First-principles data

One HCl molecule in amorphous GeSe2 (at one cell's lowest site, centred 3.35 Å from the nearest atom of the undisturbed glass, closest contact H to Se 2.35 Å) was studied in rev-vdW-DF2 on r2SCAN+rVV10 geometries (remark: not checked against measurements; a learned potential made the glass), where its solution energy (relative to the free gas, negative if bound) equals -0.40 eV. The etch step *SnF + HF(g) → *SnF-F + H (on 1 O) (HF splitting its H-F bond; once the site has reacted with 1 HF) on bare rutile SnO2(110) (1.29 nm² cell) was studied in RPBE//r2SCAN+rVV10 (remark: not checked against measurements; a barrierless path may exist; a higher saddle may lie on the way; sensitive to the slab's thickness), where its activation energy E_a with respect to the adsorbed reactant state equals 0.76 eV, its barrier height relative to the separated reactants equals 0.21 eV and its ΔE‡_rev equals 0.26 eV. Within r2SCAN on r2SCAN+rVV10 geometries, an S atom (bonded to Ta of the surface) of reacted SF4 (split into S (on Ta) and 4 × F (on Ta)) on adsorbate-free cubic-phase TaN(100) with structural distortion (0.65 nm⁻² coverage) (remark: the thin slab distorts; the surface is metastable, as it has a lower form; other products may be lower) is found to have a ground-state q_Bader(S) of -0.66 e, a final-state partial charge on S from Bader analysis, including the charge of the core hole of -0.45 e and a Bader electron gain ΔN of the adsorbate in response to core ionization (overestimates the transferred charge) of 0.83. Within r²SCAN, InAlP2 (P-4m2) with Si on 1.56% of the P sites (3.4×10²⁰ cm⁻³) (ordered alloy, periodic array of neutral dopants, at the undoped r2SCAN lattice, site symmetry mm2) (remark: not checked against measurements) is found to have a mean nearest-neighbour distance of silicon of 2.510 Å, a shortest Si nearest-neighbor distance of 2.420 Å, a longest bond length around Si of 2.599 Å, a Si offset from the regular lattice position of 0.10 Å, a total magnetic moment per dopant of 0.98 μB and a mean undoped-host bond length at the substitution site of 2.463 Å. Within B3LYP-D4/C-PCM, cleavage of the Si–O bond in Si(CH3)(OH)2-OSiH3, a molecular model of low-k organosilicate glass, by the HF2⁻ ion in water (no further explicit waters, etchant at 1 mol/L, associative path) (remark: this method missed its lab check; with so few waters the barrier may be far off) is found to have a Gibbs free energy increase at 25 °C between the two points that define the ωB97M-V barrier of 58.7 kJ mol⁻¹. Within GGA-PBEsol, rock-salt MgO with 1 Zr on Mg sites and 1 Mg vacancy in a 16-formula-unit supercell (lowest-energy config. found, stress = 0, SG I4/mmm, pseudocubic a ≤ b ≤ c) (remark: not checked against measurements) is found to have a unit cell parameter a of 4.237 Å, a b lattice parameter of 4.237 Å, a c of 4.273 Å and a V per formula unit of 19.18 Å³. Within r2SCAN+rVV10 on r2SCAN geometries, one impact of a neutral 25 eV Kr atom on (100)-oriented silicon with 10.2 × 10¹⁴ chlorine atoms/cm² added to its bare p(2×2) asymmetric-dimer surface (normal incidence, impact parameter 1.55 Å to Cl (0.7 Å below the top) and 1.81 Å to another Cl (1.9 Å below the top), slab at 0 K, at the instant of peak force on the projectile) (remark: not checked against measurements; one trajectory, not a mean) is found to have an E_pot − E_pot(slab at rest, projectile at ∞) of 4.52 eV. O_i at the a-SiO2/a-InGaZnO4 interface (model no. 2) (amorphous SiO2 layer, 0.4 Å away from interface 2, bonded to 2 oxygen when the charge is +2, and to 1 silicon and 2 zinc when it is -2) was studied in HSE (remark: one site in one model; this method missed its lab check), where its +1/0 trap level above the valence band edge of amorphous SiO2 equals 2.04 eV and its energy from the +1/0 transition level up to the amorphous SiO2 CBM equals 5.43 eV. Within GGA-PBEsol, the band of the antisymmetric deformation of CH3 bonded to N (the lower in wavenumber of 2 such; one mode per cell) at the reacting site after the step SiMe3* → SiMe2* + Me* (earlier: SiMe3(NMe2) dissociates at its bond to NMe2) on bare iridium (111) substrate (1.0 nm² surface cell) (remark: such values missed their lab check in r2SCAN+rVV10; the product may have lower forms) is found to have a band position (harmonic approximation) of 1296 cm^-1. Within r²SCAN, the Os_In defect in c-indium oxide (6-coordinate In site, mean In–O bond length 2.19 Å, spin-only moments 2 μB (charge +3) and 3 μB (charge +2), charge +2 in a higher-lying local minimum) (remark: such energies were too low in their lab check) is found to have a vertical emission energy for radiative capture of an electron by the defect in charge state +3 of 0.27 eV. An O atom (of a hydroxyl; neighbours Zn at 1.99 Å (which has 5 O), Zn at 2.03 Å (4 O), Zn at 2.15 Å (5 O); H at 0.967 Å; 0.97 Å from the defect) at interstitial H (charge +1; as a hydroxyl; nearest metals Zn at 2.2 Å, Zn at 2.3 Å, Zn at 2.5 Å, Zn at 2.8 Å and Zn at 2.9 Å) in a-In-Zn-O (cation ratio In:Zn = 1:5) (1 eV broadening, energies calibrated against the measured ZnO peak) was studied in LAK with a full core hole on r2SCAN geometries (remark: such values missed their lab check; a learned potential made the glass), where its X-ray absorption peak energy E_p (O K edge, 5th of 5 peaks) equals 546.2 eV. Within LAK on r2SCAN geometries, an O atom (bonded to 1 Ga and 3 Zn at 1.82 to 2.25 Å) in a-Ga-Zn-O (cation ratio Ga:Zn = 1:1) (quenched, defect-free, sample ID 7) (remark: such values missed their lab check; a learned potential made the glass) is found to have a NQCC C_Q for ¹⁷O of -3.33 MHz. Within r2SCAN+rVV10//rev-vdW-DF2, the reaction CHNH* → CNH* + H* on Al-terminated D023-ZrAl3(110) (remark: not checked against measurements) is found to have a reaction energy at infinite separation of the adsorbed species of 0.83 eV. an interstitial Ti atom in organosilicate glass (SiCOH) with 25% CH2 bridges (net charge +2, Fermi energy at midgap, cell average over ground-state sites) was studied in DD-PBE0 on r2SCAN geometries (remark: not checked against measurements; the glass is a bond-switching model), where its solution energy relative to an isolated Ti atom equals -2.67 eV. Within DD-PBE0 on r2SCAN geometries, an extra W atom in organosilicate glass (SiCOH) with two methyl groups to three Si (charge +1, mean over cells) (remark: not checked against measurements; the glass is a bond-switching model; a saddle is unconfirmed; a lower path may be missing) is found to have an overall barrier to travel 10 Å from the most stable position of 3.33 eV. Within HSE06-D3(BJ)//r2SCAN+rVV10, the etch step Br2(g) → Br (on a further Ge) + Br (on a further Ge), with the surface's Ge-Ge and Ge-Ge parted, and Ge-H formed (the first reaction of Br2 near the Ge-Ge back bond of (*Ge)GeBr3) on Ge(111) surface with each topmost Ge atom bonded to one H atom (cell area 1.25 nm²) (remark: its k-points omit Γ, so the gap may be too wide) is found to have a computed electronic band gap of the thin slab prior to the step, with surface states included of 1.82 eV, a highest occupied level of the slab relative to the vacuum level before reaction of -5.47 eV, a vacuum-referenced lowest unoccupied eigenvalue of the slab prior to the step of -3.65 eV, a computed electronic band gap of the thin slab in the transition structure, with surface states included of 0.94 eV and a computed E_g of the thin slab with adsorbed products, surface states included of 1.41 eV.